{"formula": "amorphous In-Ga-Zn-O (In:Ga:Zn = 1:4:1)", "case": "O atom (bonded to 1 In, 1 Ga and 2 Zn; 3.37 Å from the defect) at an O vacancy (charge +2; the missing O was bonded to 2 Ga and 1 Zn; nearest metals Ga at 1.9 Å, Zn at 2.1 Å, Ga at 2.6 Å, Ga at 3.4 Å and Ga at 3.4 Å)", "xc": "HSE06 on r2SCAN geometries", "remark": "such values missed their lab check; a learned potential made the glass; includes a lasting rearrangement of the glass", "¹⁷O quadrupole coupling C_Q (eQV_zz/h) [MHz]": 5.41}
{"formula": "amorphous GaZnO_x (Ga/Zn = 2/1)", "case": "O atom (bonded to 3 Ga; 3.10 Å from the defect) at interstitial H (charge -1; as a hydroxyl; nearest metals Ga at 2.4 Å, Zn at 2.5 Å, Zn at 3.1 Å, Ga at 3.1 Å and Zn at 3.2 Å)", "xc": "r²SCAN", "remark": "such values missed their lab check; a learned potential made the glass; it may ionize in a larger cell; metals trap two of the electrons", "¹⁷O quadrupole coupling C_Q (eQV_zz/h) [MHz]": 6.82, "ηQ": 0.24}
{"formula": "a-InGaZnO4 (low density, 4.75 g/cc)", "case": "O atom (bonded to 2 In and 1 Ga; 3.32 Å from the defect) at an O vacancy holding one H (charge +1; as H on metal; the missing O was bonded to 2 In and 1 Ga; nearest metals Ga at 1.7 Å, In at 2.2 Å, In at 2.3 Å, Ga at 3.0 Å and Zn at 3.1 Å)", "xc": "HSE06 on r2SCAN geometries", "remark": "such values missed their lab check; a learned potential made the glass; the sign means little, as η is near 1", "¹⁷O quadrupole coupling C_Q (eQV_zz/h) [MHz]": -4.59}
{"formula": "amorphous In-Ga-Zn oxide (In:Ga:Zn = 4:2:3)", "case": "O atom (bonded to 2 In and 1 Ga; 3.28 Å from the defect) at an O vacancy with one H 3.5 Å away (charge -1; as H on metal; the missing O was bonded to 3 In and 1 Zn; the metals nearest to the vacant site are In at 1.9 Å, In at 2.2 Å, In at 2.2 Å, In at 2.4 Å and Zn at 2.9 Å)", "xc": "LAK on r2SCAN geometries", "remark": "such values missed their lab check; a learned potential made the glass; it may ionize in a larger cell; metals trap two of the electrons, and in HSE06 such forms are almost never as stable as charge +1", "¹⁷O quadrupole coupling C_Q (eQV_zz/h) [MHz]": 4.84}
{"formula": "amorphous GaZnO_x (Ga/Zn = 1/2)", "case": "O atom (bonded to 1 Ga and 2 Zn; 1.60 Å from the defect) at interstitial H (charge +1; as a hydroxyl; nearest metals Zn at 2.2 Å, Ga at 2.5 Å, Zn at 2.5 Å, Zn at 2.9 Å and Ga at 3.0 Å)", "xc": "HSE06 on r2SCAN geometries", "remark": "such values missed their lab check; a learned potential made the glass", "¹⁷O quadrupole coupling C_Q (eQV_zz/h) [MHz]": 3.39}
{"formula": "amorphous Ga2O3", "case": "O atom (neighbours Ga at 1.84 Å (which has 4 O), Ga at 1.89 Å (5 O), Ga at 1.97 Å (5 O); H at 2.25 Å; 2.24 Å from the defect) at interstitial H (charge -1; as H on metal; nearest metals Ga at 1.5 Å, Ga at 2.4 Å, Ga at 3.1 Å, Ga at 3.2 Å and Ga at 3.3 Å)", "xc": "LAK on r2SCAN geometries", "remark": "such values missed their lab check; a learned potential made the glass; usually not the lowest form at this charge", "¹⁷O quadrupole coupling C_Q (eQV_zz/h) [MHz]": 4.56, "ηQ": 0.52}
{"formula": "amorphous In-Ga-Zn oxide (In:Ga:Zn = 3:2:1)", "case": "O atom (bonded to 2 In and 1 Ga; 2.67 Å from the defect) at an O vacancy holding two H (charge 0; as two H on metals; the missing O was bonded to 1 In and 2 Ga; nearest metals Ga at 2.1 Å, In at 2.1 Å, Ga at 2.4 Å, Ga at 3.2 Å and In at 3.7 Å)", "xc": "r²SCAN", "remark": "such values missed their lab check; a learned potential made the glass", "¹⁷O quadrupole coupling C_Q (eQV_zz/h) [MHz]": 4.32, "ηQ": 0.56}
{"formula": "amorphous In-Ga-Zn-O (In:Ga:Zn = 5:1:3)", "case": "O atom (bonded to 2 In and 2 Zn; to 1 In and 2 Zn without the defect; 2.61 Å from the defect) at an O vacancy with one H 3.7 Å away (charge +1; as H on metal; the missing O was bonded to 3 In and 1 Zn; the metals nearest to the vacant site are Zn at 1.6 Å, In at 2.1 Å, In at 2.6 Å, Zn at 3.0 Å and In at 3.0 Å)", "xc": "r²SCAN", "remark": "such values missed their lab check; a learned potential made the glass", "¹⁷O quadrupole coupling C_Q (eQV_zz/h) [MHz]": -2.18, "ηQ": 0.64}
{"formula": "amorphous In-Ga-Zn-O (In:Ga:Zn = 1:2:1)", "case": "O atom (bonded to 2 In and 2 Zn; 3.93 Å from the defect) at interstitial H (charge -1; as a hydroxyl; nearest metals Ga at 2.3 Å, Ga at 2.3 Å, Zn at 2.8 Å, Zn at 3.0 Å and In at 3.0 Å)", "xc": "r²SCAN", "remark": "such values missed their lab check; a learned potential made the glass; metals trap two of the electrons, and in HSE06 such forms are almost never as stable as charge +1; includes a lasting rearrangement of the glass", "¹⁷O quadrupole coupling C_Q (eQV_zz/h) [MHz]": 2.44, "ηQ": 0.50}
{"formula": "amorphous In-Ga-Zn-O (In:Ga:Zn = 10:1:1)", "case": "O atom (bonded to 4 In at 2.13 to 2.30 Å), melt-quench model no. 6, without defects", "xc": "HSE06 on r2SCAN geometries", "remark": "such values missed their lab check; a learned potential made the glass", "¹⁷O quadrupole coupling C_Q (eQV_zz/h) [MHz]": -1.27}
{"formula": "amorphous In-Ga-Zn-O (In:Ga:Zn = 4:1:1)", "case": "O atom (bonded to 2 In, 1 Ga and 1 Zn at 1.98 to 2.25 Å), melt-quench model no. 5, without defects", "xc": "HSE06 on r2SCAN geometries", "remark": "such values missed their lab check; a learned potential made the glass; the sign means little, as η is near 1", "¹⁷O quadrupole coupling C_Q (eQV_zz/h) [MHz]": -2.44}
{"formula": "amorphous In-Ga-Zn-O (In:Ga:Zn = 2:3:1)", "case": "O atom (bonded to 2 In and 1 Ga; 3.96 Å from the defect) at interstitial H (charge -1; as a hydroxyl; nearest metals Ga at 2.4 Å, Ga at 2.5 Å, In at 2.6 Å, Ga at 2.8 Å and In at 3.2 Å)", "xc": "HSE06 on r2SCAN geometries", "remark": "such values missed their lab check; a learned potential made the glass; the structure isn't a minimum in HSE06; metals trap two of the electrons, and in HSE06 such forms are almost never as stable as charge +1", "¹⁷O quadrupole coupling C_Q (eQV_zz/h) [MHz]": 5.88}
{"formula": "amorphous In-Ga-Zn oxide (In:Ga:Zn = 1:3:2)", "case": "O atom (bonded to 1 Ga and 2 Zn; 3.02 Å from the defect) at an O vacancy holding one H (charge +1; as H on metal; the missing O was bonded to 2 Ga and 1 Zn; nearest metals Ga at 1.8 Å, Ga at 1.9 Å, Zn at 2.2 Å, Ga at 2.9 Å and Zn at 3.4 Å)", "xc": "LAK on r2SCAN geometries", "remark": "such values missed their lab check; a learned potential made the glass", "¹⁷O quadrupole coupling C_Q (eQV_zz/h) [MHz]": 4.48}
{"formula": "amorphous InZnO_x (In/Zn = 2/1)", "case": "O atom (bonded to 2 In and 2 Zn; 3.53 Å from the defect) at interstitial H (charge -1; as a hydroxyl; nearest metals In at 2.2 Å, In at 2.5 Å, Zn at 2.5 Å, In at 2.9 Å and Zn at 3.2 Å)", "xc": "LAK on r2SCAN geometries", "remark": "such values missed their lab check; a learned potential made the glass; it may ionize in a larger cell; metals trap two of the electrons, and in HSE06 such forms are almost never as stable as charge +1", "¹⁷O quadrupole coupling C_Q (eQV_zz/h) [MHz]": 3.38}
{"formula": "amorphous Ga-Zn oxide (Ga:Zn = 1:1)", "case": "O atom (bonded to 1 Ga and 3 Zn; 3.32 Å from the defect) at an O vacancy holding one H (charge -1; as H on metal; the missing O was bonded to 2 Ga and 1 Zn; nearest metals Zn at 1.7 Å, Ga at 1.9 Å, Zn at 2.5 Å, Zn at 3.0 Å and Ga at 3.1 Å)", "xc": "HSE06 on r2SCAN geometries", "remark": "such values missed their lab check; a learned potential made the glass; metals trap two of the electrons; includes a lasting rearrangement of the glass", "¹⁷O quadrupole coupling C_Q (eQV_zz/h) [MHz]": 3.45}
{"formula": "amorphous In-Ga-Zn-O (In:Ga:Zn = 3:1:1)", "case": "O atom (bonded to 2 In; to 3 In without the defect; 1.92 Å from the defect) at an O vacancy with one H 3.6 Å away (charge -1; as H on metal; the missing O was bonded to 3 In; the metals nearest to the vacant site are Ga at 1.7 Å, In at 1.7 Å, In at 2.3 Å, In at 3.1 Å and In at 3.1 Å)", "xc": "HSE06 on r2SCAN geometries", "remark": "such values missed their lab check; a learned potential made the glass; it may ionize in a larger cell; metals trap two of the electrons, and in HSE06 such forms are almost never as stable as charge +1", "¹⁷O quadrupole coupling C_Q (eQV_zz/h) [MHz]": 4.98}
{"formula": "amorphous InZnO_x (In/Zn = 5/1)", "case": "O atom (bonded to 2 In and 1 Zn at 1.96 to 2.16 Å), melt-quench model no. 4, without defects", "xc": "r²SCAN", "remark": "such values missed their lab check; a learned potential made the glass", "¹⁷O quadrupole coupling C_Q (eQV_zz/h) [MHz]": -3.96, "ηQ": 0.78}
{"formula": "amorphous In-Ga-Zn-O (In:Ga:Zn = 2:1:1)", "case": "O atom (bonded to 3 In and 1 Ga; 3.30 Å from the defect) at an O vacancy holding two H (charge 0; as two H on metals; the missing O was bonded to 1 In, 2 Ga and 1 Zn; nearest metals Ga at 1.7 Å, Zn at 1.8 Å, In at 2.2 Å, Ga at 3.1 Å and In at 3.7 Å)", "xc": "r²SCAN", "remark": "such values missed their lab check; a learned potential made the glass", "¹⁷O quadrupole coupling C_Q (eQV_zz/h) [MHz]": -3.86, "ηQ": 0.75}
{"formula": "amorphous GaZnO_x (Ga/Zn = 1/5)", "case": "O atom (bonded to 4 Zn; 3.27 Å from the defect) at interstitial H (charge +1; as a hydroxyl; nearest metals Zn at 2.5 Å, Ga at 2.5 Å, Zn at 2.5 Å, Zn at 2.6 Å and Zn at 2.7 Å)", "xc": "r²SCAN", "remark": "such values missed their lab check; a learned potential made the glass", "¹⁷O quadrupole coupling C_Q (eQV_zz/h) [MHz]": 1.54, "ηQ": 0.19}
{"formula": "amorphous InZnO_x (In/Zn = 1/1)", "case": "O atom (bonded to 4 Zn; 3.64 Å from the defect) at interstitial H (charge +1; as a hydroxyl; nearest metals Zn at 2.5 Å, Zn at 2.5 Å, In at 2.6 Å, Zn at 2.9 Å and Zn at 2.9 Å)", "xc": "HSE06 on r2SCAN geometries", "remark": "such values missed their lab check; a learned potential made the glass", "¹⁷O quadrupole coupling C_Q (eQV_zz/h) [MHz]": 2.37}
{"formula": "amorphous In-Ga-Zn-O (In:Ga:Zn = 1:1:4)", "case": "O atom (bonded to 2 In and 2 Zn; 3.38 Å from the defect) at an O vacancy (charge 0; the missing O was bonded to 1 In, 1 Ga and 2 Zn; nearest metals Ga at 1.6 Å, Zn at 1.7 Å, In at 2.1 Å, Zn at 2.6 Å and Ga at 3.3 Å)", "xc": "r²SCAN", "remark": "such values missed their lab check; a learned potential made the glass", "¹⁷O quadrupole coupling C_Q (eQV_zz/h) [MHz]": 2.78, "ηQ": 0.38}
{"formula": "amorphous In-Ga-Zn-O (In:Ga:Zn = 5:1:6)", "case": "O atom (bonded to 1 In and 3 Zn at 1.98 to 2.11 Å), melt-quench model no. 6, without defects", "xc": "HSE06 on r2SCAN geometries", "remark": "such values missed their lab check; a learned potential made the glass", "¹⁷O quadrupole coupling C_Q (eQV_zz/h) [MHz]": -3.36}
{"formula": "amorphous In-Ga oxide (In:Ga = 1:5)", "case": "O atom (bonded to 3 Ga; 3.83 Å from the defect) at an O vacancy holding two H (charge +2; as one H on metal and a hydroxyl; the missing O was bonded to 3 Ga; nearest metals Ga at 1.9 Å, Ga at 2.2 Å, Ga at 2.3 Å, In at 3.5 Å and Ga at 3.7 Å)", "xc": "HSE06 on r2SCAN geometries", "remark": "such values missed their lab check; a learned potential made the glass", "¹⁷O quadrupole coupling C_Q (eQV_zz/h) [MHz]": 5.77}
{"formula": "amorphous In-Ga-Zn-O (In:Ga:Zn = 1:1:2)", "case": "O atom (bonded to 1 In, 1 Ga and 1 Zn; 2.73 Å from the defect) at an O vacancy (charge 0; the missing O was bonded to 1 Ga and 3 Zn; nearest metals Ga at 1.4 Å, Zn at 1.7 Å, Zn at 1.7 Å, Zn at 2.3 Å and Zn at 3.3 Å)", "xc": "LAK on r2SCAN geometries", "remark": "such values missed their lab check; a learned potential made the glass", "¹⁷O quadrupole coupling C_Q (eQV_zz/h) [MHz]": 4.07}
{"formula": "amorphous In-Ga-Zn-O (In:Ga:Zn = 2:1:3)", "case": "O atom (bonded to 3 In and 1 Zn; 3.15 Å from the defect) at an O vacancy holding one H (charge +1; as H on metal; the missing O was bonded to 2 In, 1 Ga and 1 Zn; nearest metals Ga at 1.7 Å, In at 2.2 Å, In at 2.5 Å, Zn at 2.5 Å and Ga at 3.2 Å)", "xc": "LAK on r2SCAN geometries", "remark": "such values missed their lab check; a learned potential made the glass", "¹⁷O quadrupole coupling C_Q (eQV_zz/h) [MHz]": 2.42}
{"formula": "amorphous In-Ga-Zn-O (In:Ga:Zn = 1:3:6)", "case": "O atom (bonded to 2 Ga and 1 Zn; to 2 Ga and 2 Zn without the defect; 2.92 Å from the defect) at an O vacancy with one H 3.7 Å away (charge -1; as H on metal; the missing O was bonded to 1 Ga and 3 Zn; the metals nearest to the vacant site are Ga at 1.3 Å, Ga at 1.7 Å, Zn at 2.3 Å, Zn at 3.3 Å and Zn at 3.4 Å)", "xc": "HSE06 on r2SCAN geometries", "remark": "such values missed their lab check; a learned potential made the glass; metals trap two of the electrons, and in HSE06 such forms are almost never as stable as charge +1", "¹⁷O quadrupole coupling C_Q (eQV_zz/h) [MHz]": 5.19}
{"formula": "amorphous InGaO_x (In/Ga = 1/2)", "case": "O atom (bonded to 2 In and 2 Ga at 1.90 to 2.49 Å), melt-quench model no. 6, without defects", "xc": "HSE06 on r2SCAN geometries", "remark": "such values missed their lab check; a learned potential made the glass", "¹⁷O quadrupole coupling C_Q (eQV_zz/h) [MHz]": -3.61}
{"formula": "amorphous InZnO_x (In/Zn = 1/2)", "case": "O atom (bonded to 3 In and 1 Zn; 2.97 Å from the defect) at interstitial H (charge -1; as a hydroxyl; nearest metals Zn at 2.2 Å, Zn at 2.4 Å, Zn at 2.5 Å, In at 2.7 Å and In at 2.7 Å)", "xc": "r²SCAN", "remark": "such values missed their lab check; a learned potential made the glass; metals trap two of the electrons, and in HSE06 such forms are almost never as stable as charge +1; includes a lasting rearrangement of the glass", "¹⁷O quadrupole coupling C_Q (eQV_zz/h) [MHz]": -1.60, "ηQ": 0.46}
{"formula": "amorphous InGaO_x (In/Ga = 2/1)", "case": "O atom (bonded to 2 In and 2 Ga at 1.85 to 2.29 Å), melt-quench model no. 8, without defects", "xc": "r²SCAN", "remark": "such values missed their lab check; a learned potential made the glass", "¹⁷O quadrupole coupling C_Q (eQV_zz/h) [MHz]": -2.36, "ηQ": 0.55}
{"formula": "amorphous In-Ga-Zn-O (In:Ga:Zn = 3:1:2)", "case": "O atom (bonded to 3 In and 1 Zn; 2.62 Å from the defect) at an O vacancy holding two H (charge +2; as one H on metal and a hydroxyl; the missing O was bonded to 4 In; nearest metals In at 2.1 Å, In at 2.3 Å, In at 2.3 Å, In at 2.6 Å and Ga at 3.5 Å)", "xc": "HSE06 on r2SCAN geometries", "remark": "such values missed their lab check; a learned potential made the glass", "¹⁷O quadrupole coupling C_Q (eQV_zz/h) [MHz]": -3.18}
{"formula": "am-In2O3", "case": "O atom (bonded to 4 In at 2.10 to 2.24 Å), melt-quench model no. 7, without defects", "xc": "r²SCAN", "remark": "such values missed their lab check; a learned potential made the glass", "¹⁷O quadrupole coupling C_Q (eQV_zz/h) [MHz]": 2.36, "ηQ": 0.69}
{"formula": "amorphous InGaO_x (In/Ga = 3/1)", "case": "O atom (bonded to 2 In and 1 Ga at 1.82 to 2.14 Å), melt-quench model no. 8, without defects", "xc": "HSE06 on r2SCAN geometries", "remark": "such values missed their lab check; a learned potential made the glass", "¹⁷O quadrupole coupling C_Q (eQV_zz/h) [MHz]": 5.95}